Computed values

| Formula | Symmetry | Case | Method | Remark | Result |
|---|---|---|---|---|---|
| SiC | No. 186 | V_Si defect at the basal 90° Shockley partial dislocation with Si core, 4H polytype, Burgers vector 1/3⟨1-100⟩, line along ⟨11-20⟩, glide plane (0001), core structure: glide set, with the double-period reconstruction, one defect per 12.3 Å of line | HSE06 on r2SCAN geometries | not checked against measurements; a neighbour fills the vacancy at the core or in the bulk | lowest-formation-energy charge state in the dislocation core, E_F at midgap 1 e; ground-state charge of the defect in bulk material away from the dislocation, E_F at the middle of the band gap 1 e; (+2/+1) transition level above the bulk valence band maximum for the defect at the dislocation core 1.15 eV; (+1/0) transition level above the bulk valence band maximum for the defect at the dislocation core 1.61 eV; (0/-1) transition level above the bulk valence band maximum for the defect at the dislocation core 2.13 eV; (-1/-2) transition level above the bulk valence band maximum for the defect at the dislocation core 2.39 eV |
| added Cu atom in a-TiSi₂O₆ | - | Fermi level at mid-gap | HSE06 on r2SCAN geometries | not checked against measurements; a learned potential made the glass | ground-state charge state 1 e |
| single Ca interstitial in amorphous sp² BN | - | Fermi level at mid-gap | r2SCAN+rVV10 on r2SCAN geometries | not checked against measurements; the glass is a bond-switching model; no lower charge was tried; the guest binds to a flaw of the glass in some cells | ground-state charge state 0.00 e |
| interstitial Rh atom in organosilicate glass (SiCOH) with CH3:Si = 1:1 | - | Fermi level at mid-gap | PBEsol on r2SCAN geometries | not checked against measurements; the glass is a bond-switching model | ground-state charge state 0.00 e |
| added Na atom in a-Ta₂O₅ | - | Fermi level at mid-gap | r2SCAN meta-GGA | not checked against measurements; a learned potential made the glass | ground-state charge state 1 e |
| a-SiOₓ, x = 1.5, with a single Ga interstitial | - | Fermi level at mid-gap | r2SCAN meta-GGA | not checked against measurements; the glass is a bond-switching model | ground-state charge state 1 e |
| an extra Li atom in amorphous silicon oxycarbide with 9% C and no H | - | Fermi level at mid-gap | PBEsol on r2SCAN geometries | not checked against measurements; the glass is a bond-switching model | ground-state charge state 1 e |
| interstitial In in organosilicate glass (SiCOH) with a CH3/Si ratio of 2/3 | - | Fermi level at mid-gap | r2SCAN meta-GGA | not checked against measurements; the glass is a bond-switching model | ground-state charge state 1 e |
| GaAs | No. 216 | O_As at the As core of the 90° Shockley partial dislocation, Burgers vector 1/6⟨112⟩, line along ⟨110⟩, glide plane (111), core structure: glide set, with the double-period reconstruction, one defect per 16.0 Å of line | HSE06 on r2SCAN geometries | not checked against measurements | lowest-formation-energy charge state in the dislocation core, E_F at midgap -1 e; ground-state charge of the defect in bulk material away from the dislocation, E_F at the middle of the band gap 1 e; ε(+1/-1) − E_VBM in the bulk 0.96 eV |
| extra Li atom in ordinary-density amorphous SiO₂ built by bond switching | - | Fermi level at mid-gap | DD-PBE0 on r2SCAN geometries | not checked against measurements; the glass is a bond-switching model | ground-state charge state 1 e |
| an extra Ru atom in amorphous Nb2O5 | - | Fermi level at mid-gap | DD-PBE0 on r2SCAN geometries | not checked against measurements; a learned potential made the glass | ground-state charge state 3 e |
| an extra Mg atom in densified amorphous SiO2 | - | Fermi level at mid-gap | r2SCAN+rVV10 on r2SCAN geometries | not checked against measurements; the glass is a bond-switching model | ground-state charge state 2 e |
| Si | No. 227 | As substituting for Si at the interstitial-type Frank partial, Burgers vector 1/3⟨111⟩, line along ⟨110⟩, fault plane (111), core structure: 5/7 ring, with every atom fourfold, one defect per 15.4 Å of line | HSE06 on r2SCAN geometries | not checked against measurements | lowest-formation-energy charge state in the dislocation core, E_F at midgap 1 e; ground-state charge of the defect in bulk material away from the dislocation, E_F at the middle of the band gap 1 e |
| extra Ru atom in PSG with P:Si = 1:8 | - | Fermi level at mid-gap | HSE06 on r2SCAN geometries | not checked against measurements; the glass is a bond-switching model | ground-state charge state 1 e |
| added Be atom in a-InGaZnO₄ | - | Fermi level at mid-gap | r2SCAN+rVV10 on r2SCAN geometries | not checked against measurements; a learned potential made the glass | ground-state charge state 2 e |
| added Al atom in a-SrTiO₃ | - | Fermi level at mid-gap | r2SCAN meta-GGA | not checked against measurements; a learned potential made the glass | ground-state charge state 3 e |
| one excess Ga atom in organosilicate low-k dielectric (SiCOH) with 1/4 of bridges as CH₂ | - | Fermi level at mid-gap | HSE06 on r2SCAN geometries | not checked against measurements; the glass is a bond-switching model | ground-state charge state 1 e |
| a-SiO₂ (1 OH : 6 Si) with a single Na interstitial | - | Fermi level at mid-gap | PBEsol on r2SCAN geometries | not checked against measurements; the glass is a bond-switching model | ground-state charge state 1 e |
| interstitial Cu atom in a-SiC:H with 42% H | - | Fermi level at mid-gap | PBEsol on r2SCAN geometries | not checked against measurements; the glass is a bond-switching model; no lower charge was tried | ground-state charge state -1 e |
| an extra Co atom in amorphous SiO2 | - | Fermi level at mid-gap | r2SCAN+rVV10 on r2SCAN geometries | not checked against measurements; a learned potential made the glass | ground-state charge state 1 e |
| added Na atom in a-Si₃N₄ | - | Fermi level at mid-gap | HSE06 on r2SCAN geometries | not checked against measurements; a learned potential made the glass; the guest binds to a flaw of the glass in some cells | ground-state charge state 1 e |
| added Sc atom in a-Si₃N₄ | - | Fermi level at mid-gap | r2SCAN meta-GGA | not checked against measurements; a learned potential made the glass; the guest binds to a flaw of the glass in some cells | ground-state charge state 1 e |
| an extra Al atom in hydrogenated amorphous silicon nitride (SiN:H) with 20% H | - | Fermi level at mid-gap | PBEsol on r2SCAN geometries | not checked against measurements; the glass is a bond-switching model; the guest binds to a flaw of the glass in some cells | ground-state charge state 1 e |
| CdTe | No. 216 | O substituting for Te at an undissociated screw dislocation, Burgers vector 1/2⟨110⟩, line along ⟨110⟩, core structure: shuffle set, in the middle of a six-membered ring, one defect per 18.5 Å of line | HSE06 on r2SCAN geometries | not checked against measurements | lowest-formation-energy charge state in the dislocation core, E_F at midgap 0.00 e; ground-state charge of the defect in bulk material away from the dislocation, E_F at the middle of the band gap 0.00 e; (+2/0) transition level above the bulk valence band maximum for the defect at the dislocation core 0.31 eV |
| single Li interstitial in borosilicate glass containing four B per 15 Si atoms | - | Fermi level at mid-gap | r2SCAN+rVV10 on r2SCAN geometries | not checked against measurements; the glass is a bond-switching model | ground-state charge state 1 e |
| an extra Al atom in amorphous Ta3N5 | - | Fermi level at mid-gap | r2SCAN+rVV10 on r2SCAN geometries | not checked against measurements; a learned potential made the glass | ground-state charge state 3 e |
| an extra Ca atom in fluorosilicate glass (SiOF) with 7% F | - | Fermi level at mid-gap | HSE06 on r2SCAN geometries | not checked against measurements; the glass is a bond-switching model | ground-state charge state 2 e |
| single Mo atom inserted into the a-Si:H network at 10 at.% H | - | Fermi level at mid-gap | DD-PBE0 on r2SCAN geometries | not checked against measurements; a learned potential made the glass; no lower charge was tried | ground-state charge state 0.00 e |
| Ge | No. 227 | 90° Shockley partial dislocation with an Cl interstitial, Burgers vector 1/6⟨112⟩, line along ⟨110⟩, glide plane (111), core structure: glide set, with the double-period reconstruction, one defect per 16.1 Å of line | HSE06 on r2SCAN geometries | not checked against measurements; an electronic state is unsure | lowest-formation-energy charge state in the dislocation core, E_F at midgap -1 e; ground-state charge of the defect in bulk material away from the dislocation, E_F at the middle of the band gap 1 e; (+1/-1) transition level above the bulk valence band maximum for the defect at the dislocation core 0.35 eV |
| an extra Y atom in amorphous InGaZnO4 | - | Fermi level at mid-gap | DD-PBE0 on r2SCAN geometries | not checked against measurements; a learned potential made the glass | ground-state charge state 3 e |
| an extra Sr atom in organosilicate glass (SiCOH) with one methyl group to each Si | - | Fermi level at mid-gap | PBEsol on r2SCAN geometries | not checked against measurements; the glass is a bond-switching model | ground-state charge state 2 e |
| an extra K atom in organosilicate glass (SiCOH) with one methyl group to each Si | - | Fermi level at mid-gap | r2SCAN meta-GGA | not checked against measurements; the glass is a bond-switching model | ground-state charge state 1 e |